Relaxed structures from a DFT study of an O vacancy near the interface of amorphous Al2O3 on β-Ga2O3(-201)

They can include metastable forms and reference structures, such as a clean host or a free molecule. Learned potentials proposed many of the starting structures, and made any amorphous part.

A periodic cell (Al96Ga120O323, charge +2), relaxed in HSE06:
539
Lattice="10.9108 10.5813 0 -10.2616 10.5813 0 0 0 25.3893" pbc="T T T"
Al 0.461 9.933 0.026
Al 0.769 20.51 0.023
Ga -4.618 8.685 0.111
Ga 5.957 8.674 0.091
Ga 3.664 6.655 0.219
Ga 3.993 17.242 0.223
Ga -0.722 2.24 0.358
Ga -2.435 10.73 0.421
Ga 8.138 10.721 0.408
Ga -0.394 12.826 0.366
Ga 2.001 14.819 0.45
Ga 1.678 4.23 0.452
O 3.365 4.854 0.818
O -5.144 6.945 0.762
O 5.435 6.941 0.762
O 3.692 15.438 0.81
O -2.982 9.077 1.015
O 7.593 9.068 1.005
O 0.978 2.658 1.072
O 0.394 5.515 1.064
O -5.826 9.955 1.1
O 4.762 9.958 1.094
O 1.308 13.245 1.073
O 6.525 14.597 1.147
O 0.718 16.101 1.068
O -2.196 6.137 1.158
O -0.676 11.046 1.174
O 9.9 11.04 1.164
O 6.964 12.014 1.246
O -6.381 12.491 1.243
O 4.206 12.495 1.235
O -4.061 14.602 1.167
O -1.875 16.717 1.168
O 2.606 7.697 1.285
O -0.1 8.496 1.308
O -8.751 10.424 1.315
O 1.841 10.43 1.319
O -3.611 12.02 1.261
O 2.928 18.275 1.288
O 0.217 19.072 1.308
O -1.776 3.383 1.405
O -1.457 13.97 1.409
Ga -4.138 5.89 2.006
Ga -3.823 16.474 2.012
Ga -5.93 14.346 2.085
Ga 4.658 14.344 2.077
Ga -1.901 8.03 2.18
Ga -7.377 9.279 2.159
Ga 3.214 9.281 2.156
Ga -8.194 12.18 2.233
Ga 2.395 12.185 2.236
Ga 1.355 17.773 2.249
Ga -1.585 18.61 2.176
Ga 1.035 7.196 2.25
Ga -5.199 11.377 2.418
Ga 5.386 11.377 2.413
Ga -1.212 4.95 2.468
Ga -2.998 13.485 2.487
Ga 7.587 13.483 2.467
Ga -0.893 15.532 2.482
Ga 0.253 10.113 2.628
Ga 0.572 20.689 2.622
O 4.926 5.319 3.116
O -3.477 7.368 3.135
O 7.103 7.368 3.139
O 5.254 15.898 3.106
O 2.749 3.216 3.15
O 3.076 13.801 3.151
O -0.696 6.719 3.257
O -6.952 10.967 3.297
O 3.636 10.972 3.298
O -4.761 13.107 3.339
O 5.826 13.108 3.329
O -0.374 17.298 3.263
O -2.924 4.638 3.35
O 2.068 6.035 3.43
O -6.304 8.188 3.416
O 4.28 8.192 3.418
O 1.477 8.836 3.413
O -1.339 9.457 3.443
O 9.242 9.455 3.438
O -2.598 15.218 3.369
O 2.393 16.614 3.431
O 1.8 19.413 3.408
O 0.61 1.08 3.474
O -4.135 10.258 3.509
O 6.448 10.258 3.506
O 0.939 11.666 3.482
O -0.071 3.932 3.563
O -1.941 12.352 3.607
O 8.64 12.351 3.594
O 0.254 14.512 3.571
Ga 3.777 6.502 3.958
Ga -4.604 8.538 4.007
Ga 5.978 8.54 4.012
Ga 4.105 17.078 3.951
Ga -0.588 2.269 4.141
Ga 1.651 4.362 4.064
Ga 1.976 14.943 4.071
Ga -2.473 10.687 4.158
Ga 8.11 10.688 4.151
Ga -0.259 12.85 4.159
Ga -0.823 6.878 5.129
Ga -0.501 17.457 5.135
Ga -3.019 4.763 5.199
Ga -7.058 11.093 5.155
Ga 3.521 11.099 5.158
Ga -4.875 13.225 5.199
Ga 5.708 13.225 5.189
Ga -2.695 15.346 5.217
Ga 1.712 19.528 5.246
Ga 1.385 8.954 5.253
O -1.317 5.205 5.722
O 0.854 7.278 5.743
O -5.361 11.537 5.72
O 5.22 11.541 5.717
O 7.401 13.662 5.748
O -0.992 15.786 5.739
O 1.178 17.856 5.746
O -7.514 9.425 5.75
O 3.069 9.432 5.754
O -3.183 13.663 5.763
O 1.503 4.483 5.932
O 3.673 6.603 5.869
O -4.715 8.7 5.895
O 5.865 8.706 5.9
O 1.826 15.063 5.941
O 4 17.178 5.864
O -0.708 2.385 5.991
O -4.163 5.951 5.955
O -1.963 8.05 5.958
O 0.218 10.163 6.002
O -2.568 10.838 6.002
O 8.013 10.836 5.994
O -8.185 12.286 5.972
O 2.395 12.288 5.986
O -0.382 12.971 6.011
O -6.022 14.416 5.959
O 4.559 14.411 5.957
O -3.841 16.536 5.968
O -1.644 18.628 5.961
O 0.542 20.735 5.99
Ga 4.857 5.384 6.949
Ga -3.524 7.486 6.95
Ga -6.478 8.345 6.937
Ga 4.101 8.355 6.947
Ga 5.185 15.959 6.937
Ga 0.51 1.131 6.973
Ga 2.686 3.25 6.968
Ga -0.29 4.141 6.979
Ga 1.906 6.234 6.956
Ga 7.056 7.49 6.961
Ga -1.347 9.587 6.987
Ga 9.237 9.585 6.979
Ga -4.323 10.482 6.974
Ga 6.254 10.484 6.974
Ga 0.834 11.715 6.997
Ga -2.15 12.611 7.024
Ga 8.433 12.606 7.007
Ga 3.01 13.829 6.978
Ga 0.033 14.724 6.999
Ga 2.23 16.809 6.956
O 0.925 2.901 7.989
O -1.851 3.572 8.002
O 3.109 5.028 7.992
O 0.351 5.661 7.998
O -5.303 7.121 7.977
O 5.277 7.132 7.987
O 2.525 7.785 7.958
O -3.122 9.23 7.991
O 7.459 9.232 7.992
O -5.866 9.89 7.974
O 4.712 9.902 7.983
O -0.943 11.365 8.018
O 9.644 11.355 7.995
O -3.713 12.028 8.012
O 6.869 12.031 8.002
O 1.249 13.489 8.016
O -1.527 14.158 8.029
O 3.434 15.605 7.994
O 0.678 16.243 8.014
O 2.857 18.357 7.954
O -2.498 6.427 8.22
O -0.314 8.53 8.235
O -8.717 10.647 8.22
O 1.867 10.652 8.243
O -6.536 12.777 8.218
O 4.044 12.78 8.236
O -4.366 14.91 8.234
O 6.217 14.906 8.225
O -2.177 17.012 8.236
O 0.007 19.108 8.232
Ga -7.017 11.088 8.746
Ga -3.002 4.761 8.786
Ga -0.802 6.85 8.783
Ga 1.385 8.964 8.781
Ga 3.565 11.092 8.777
Ga -4.855 13.232 8.789
Ga 5.731 13.231 8.79
Ga -2.681 15.348 8.813
Ga -0.48 17.432 8.795
Ga 1.711 19.541 8.757
Ga 0.809 3.035 9.841
Ga -5.392 7.235 9.838
Ga -3.221 9.357 9.847
Ga 7.354 9.353 9.848
Ga 9.537 11.475 9.843
Ga 2.992 5.153 9.855
Ga 5.176 7.255 9.852
Ga -1.051 11.49 9.87
Ga 1.132 13.623 9.873
Ga 3.323 15.724 9.854
O 0.316 1.352 10.401
O 2.502 3.471 10.413
O 4.678 5.59 10.448
O -3.711 7.684 10.425
O 6.864 7.686 10.441
O -1.542 9.813 10.431
O 9.04 9.803 10.423
O 0.636 11.947 10.436
O 2.823 14.061 10.449
O 5.004 16.161 10.454
O -0.35 4.225 10.628
O -6.554 8.413 10.632
O 4.011 8.44 10.636
O 1.263 9.094 10.646
O -4.373 10.56 10.63
O 6.194 10.552 10.625
O -7.123 11.207 10.614
O 3.446 11.232 10.65
O 8.378 12.667 10.622
O 1.596 19.651 10.625
O -3.095 4.88 10.661
O 1.848 6.333 10.686
O -0.904 6.986 10.656
O -2.192 12.684 10.685
O -4.949 13.353 10.662
O 5.626 13.353 10.667
O -0.012 14.806 10.694
O -2.761 15.472 10.692
O 2.183 16.888 10.717
O -0.579 17.556 10.672
Ga -1.899 3.636 11.62
Ga -5.928 9.974 11.605
Ga 4.645 9.973 11.633
Ga -8.894 10.853 11.6
Ga -3.771 12.105 11.65
Ga 6.821 12.092 11.621
Ga -0.17 19.305 11.646
Ga 0.266 5.76 11.669
Ga -2.674 6.626 11.695
Ga 2.461 7.88 11.674
Ga -0.488 8.74 11.665
Ga 1.677 10.879 11.652
Ga -6.717 12.992 11.658
Ga 3.855 12.987 11.684
Ga -1.576 14.232 11.686
Ga -4.553 15.114 11.71
Ga 6.05 15.098 11.698
Ga 0.602 16.339 11.709
Ga -2.365 17.207 11.715
Ga 2.804 18.447 11.653
O -7.699 9.606 12.644
O 0.114 10.297 12.646
O -8.266 12.378 12.629
O 0.461 20.852 12.617
O -4.246 6.063 12.685
O -2.05 8.173 12.665
O 2.871 9.638 12.683
O 5.066 11.744 12.707
O -5.524 11.758 12.707
O 2.294 12.426 12.689
O 7.29 13.855 12.71
O -6.123 14.541 12.684
O 4.484 14.53 12.722
O -3.924 16.643 12.719
O -1.723 18.746 12.677
O -0.87 2.564 12.82
O -1.455 5.422 12.763
O 0.695 7.553 12.788
O -4.905 8.915 12.849
O -3.33 13.897 12.758
O -1.116 16 12.819
O 1.014 18.108 12.787
O 1.289 4.676 12.853
O 5.672 8.903 12.871
O -2.746 11.044 12.877
O 7.837 11.027 12.858
O -0.538 13.185 12.916
O 3.472 6.862 12.971
O 1.627 15.285 12.97
O 3.796 17.435 13.001
Ga 9.553 11.463 13.323
Ga 0.825 2.99 13.366
Ga 2.955 5.165 13.426
Ga 7.365 9.341 13.405
Ga -3.214 9.352 13.397
Ga -1.043 11.493 13.37
Ga 3.318 15.74 13.45
Ga 5.177 7.247 13.507
Ga -5.391 7.262 13.461
Ga 1.141 13.602 13.503
Al -7.778 9.757 14.396
Al 2.767 9.788 14.444
Al -5.602 11.812 14.5
Al 5.005 11.761 14.487
Al 7.321 13.925 14.485
Al -3.403 13.996 14.542
Al -1.419 5.507 14.575
Al 0.566 7.68 14.592
Al -1.101 16.046 14.622
Al 0.884 18.275 14.568
O -6.135 10.174 14.939
O -1.974 3.872 15.05
O 4.438 10.158 14.962
O -3.989 12.366 15.017
O 6.615 12.357 15.018
O 0.2 6.011 15.106
O 1.591 10.915 15.135
O -1.737 14.442 15.116
O 6.133 15.111 15.129
O 2.497 18.844 15.126
O 0.744 2.899 15.197
O 2.858 5.079 15.242
O 2.147 8.302 15.173
O -3.33 9.479 15.25
O -8.955 10.818 15.151
O -1.197 11.585 15.217
O 9.408 11.552 15.167
O 0.554 16.583 15.178
O -5.226 7.346 15.317
O 5.37 7.344 15.35
O 7.275 9.458 15.262
O -6.751 12.909 15.339
O 3.839 12.894 15.266
O -4.556 15.145 15.347
O -2.539 6.659 15.358
O -0.6 8.776 15.409
O 1.037 13.674 15.397
O 3.329 15.604 15.357
O -2.185 17.198 15.431
O -0.262 19.373 15.366
Al 4.617 14.421 15.821
Al -4.109 6.069 15.96
Al -8.4 12.298 15.996
Al 2.158 12.35 16.015
Al 3.993 3.935 16.068
Al 10.52 10.382 16.148
Al -2.981 11.202 16.084
Al 7.654 11.244 16.095
Al -3.765 16.688 16.128
Al -0.898 2.753 16.186
Al -5.009 9.043 16.154
Al 5.56 9.029 16.163
Al -0.116 10.381 16.199
Al -0.78 13.317 16.321
Al 1.864 15.984 16.331
Al 1.342 5.215 16.426
Al -2.102 8.288 16.441
Al 8.5 8.31 16.405
Al 2.704 19 16.911
Al 2.324 8.359 16.979
O 8.358 12.857 17.039
O 0.124 1.385 17.106
O -4.596 10.697 17.072
O 5.996 10.668 17.065
O -2.399 12.753 17.092
O -0.1 4.2 17.164
O -6.604 9.074 17.242
O -1.862 10.186 17.227
O 8.715 10.195 17.226
O 0.392 12.04 17.172
O 1.488 6.832 17.336
O 6.766 7.905 17.312
O -3.83 8.034 17.337
O 3.95 9.061 17.265
O 1.946 17.47 17.324
O 2.59 4.221 17.416
O -3.657 5.155 17.43
O 1.045 9.539 17.437
O -7.647 11.618 17.538
O 2.928 11.67 17.529
O 4.989 14.271 17.495
O 1.362 20.056 17.468
O -5.313 14.086 17.622
O -0.596 14.846 17.607
O -3.125 15.611 17.561
O -0.799 17.863 17.63
O -1.271 7.186 17.725
O 2.235 14.909 17.818
Al -6.153 10.732 17.917
Al 4.418 10.729 17.891
Al -3.578 13.84 17.892
Al 7.521 13.982 18.146
Al -1.613 16.385 18.184
Al -9.18 11.046 18.29
Al 1.395 11.068 18.296
Al -2.383 5.957 18.374
Al 3.71 4.123 18.732
Al 0.339 7.419 18.711
Al 0.714 14.763 18.743
Al 3.863 14.769 18.68
Al 0.735 18.17 18.674
Al -2.484 11.14 18.797
Al 8.069 11.05 18.807
Al -0.296 4.138 18.904
O -2.046 4.284 19.015
Al 6.728 8.086 19.101
Al -3.967 8.278 19.114
O 6.897 12.535 19.07
O -3.698 12.539 19.155
O 0.417 16.377 19.512
O 4.152 5.551 19.645
O 0.171 5.757 19.567
O 2.131 7.939 19.594
O 4.695 11.017 19.634
O 4.365 16.157 19.642
O -2.519 17.199 19.592
O 2.409 18.546 19.626
O -3.125 6.806 19.721
O 5.006 8.264 19.697
O -5.678 8.356 19.697
O 7.553 9.534 19.664
O -3.047 9.649 19.682
O -5.906 11.037 19.666
O 0.464 2.88 19.853
O -0.271 8.603 19.912
O -1.14 11.302 19.876
O 9.393 11.283 19.893
O 0.875 13.461 19.871
O 0.043 19.222 19.928
O -9.132 10.796 19.956
O 1.482 10.782 19.956
O -6.813 13.525 20.01
O 3.778 13.533 19.955
Al 3.617 7.175 20.106
Al 3.902 17.792 20.117
Al 5.504 12.689 20.24
Al -5.089 12.662 20.313
Al 4.46 9.678 20.748
Al 1.246 9.123 20.837
Al -6.175 9.724 20.8
Al -0.111 1.292 20.902
Al 1.911 3.064 20.858
Al -1.531 9.617 20.86
Al 9.041 9.604 20.876
Al 0.251 11.86 20.91
Al 2.305 13.609 20.906
O 6.116 14.32 20.928
Al 1.542 19.739 20.871
O -4.467 14.295 20.981
Al 5.016 5.293 21.332
Al 0.32 5.825 21.325
Al 5.313 15.884 21.309
Al 0.635 16.391 21.291
Al -2.231 17.05 21.336
Al -2.619 6.499 21.404
O 1.653 4.657 21.69
O 2.945 9.422 21.728
O 1.978 15.235 21.663
O -1.359 5.246 21.827
O -6.507 6.873 21.782
O 4.081 6.853 21.79
O -7.679 9.443 21.764
O -1.021 15.776 21.794
O 6.414 6.283 21.943
O -1.949 8.037 21.908
O 0.004 10.246 21.903
O 5.732 12.072 21.926
O -1.617 18.596 21.896
O 0.318 20.838 21.915
O 1.539 1.821 21.975
O 0.911 7.33 21.992
O -4.876 12.054 21.986
O 1.895 12.371 21.999
O 1.214 17.887 21.989
O -4.207 6.235 22.058
O -5.041 9.32 22.071
O 5.559 9.324 22.058
O -1.121 2.215 22.229
O -0.767 12.79 22.233
O 8.13 10.538 22.308
O -2.447 10.553 22.313
Al 6.471 10.667 22.734
Al 5.923 13.72 22.74
O 4.579 14.969 22.72
O 4.291 4.42 22.774
Al -5.111 7.648 22.819
Al 5.49 7.65 22.791
Al -4.105 10.647 22.753
Al -4.661 13.718 22.782
Al -1.711 3.743 22.901
Al -1.374 14.306 22.913
Al 2.647 4.764 23.185
Al -1.004 11.226 23.22
Al 9.566 11.232 23.221
Al 2.956 15.347 23.177
O -3.412 3.699 23.474
Al 3.114 9.415 23.53
O -3.075 14.284 23.494
Al -7.491 9.415 23.563
Al 1.719 1.721 23.698
Al 0.983 7.382 23.727
Al -1.962 8.297 23.662
Al 2.057 12.295 23.723
Al 1.292 17.948 23.723
Al -1.648 18.864 23.651
O 6.91 7.937 23.962
O -3.672 7.968 23.972
O -7.219 11.116 24.107
O 3.38 11.109 24.104
O 2.051 3.412 24.156
O 2.201 6.148 24.21
O -0.718 7.047 24.226
O -6.324 8.164 24.173
O 4.279 8.17 24.159
O 1.533 8.964 24.244
O 2.368 13.997 24.153
O 2.519 16.726 24.206
O -0.408 17.617 24.225
O 1.837 19.532 24.248
O 0.217 1.025 24.359
O -0.855 4.163 24.399
O -1.173 9.727 24.394
O 9.399 9.719 24.386
O 0.55 11.604 24.368
O -4.99 12.996 24.417
O 5.589 12.986 24.381
O -0.519 14.742 24.406
O -4.399 10.495 24.5
O 6.191 10.491 24.484
O 8.572 12.248 24.668
O -2.004 12.253 24.677
Al 4.816 11.543 25.149
Al 7.129 13.454 25.135
Al -5.778 11.549 25.152
Al -3.444 13.457 25.162
Al -1.003 5.667 25.291
Al -0.685 16.245 25.301
